Computed values

## amorphous SiO2 with a monoclinic HfO2(001) overlayer, Si atom (bonded to 4 O at 1.62 to 1.66 Å; 2.7 Å from the defect's centre; 4.4 Å into the amorphous SiO2 from the interface) at an O vacancy (charge +2; 6.2 Å into the amorphous SiO2 from the interface) in a stack
PBEsol ΔSCF on HSE06 geometries results
remark: atoms' shifts narrowly missed their lab check; one small model of the interface; includes a wider rearrangement of the stack; atoms move off their sites; the frozen core made Si's shifts 12% too large in test molecules
Si 2p binding energy shift arising from final-state effects, relative to the average line inside the amorphous SiO2 in the absence of the defect: -0.16 eV

## Si(001)–Si3N4 interface, Si atom (bonded to 3 Si at 2.37 to 2.43 Å; 3.6 Å from the defect's centre; 9.3 Å into the Si from the other interface) at a Si vacancy (charge -2; 9.3 Å into the Si from the interface) in a stack
PBEsol ΔSCF on HSE06 geometries results
remark: atoms' shifts narrowly missed their lab check; one small model of the interface; the frozen core made Si's shifts 12% too large in test molecules
core-hole screening contribution to the Si 2p shift with respect to the same atom in the absence of the defect: -0.21 eV